First-principles data

When EuAtBr (Pnma, No. 62) is calculated with r2SCAN+rVV10, the mean Bader effective charge QB of Eu is 1.50 e, the mean Bader effective charge QB of At is -0.70 e and the mean Bader effective charge QB of Br is -0.80 e.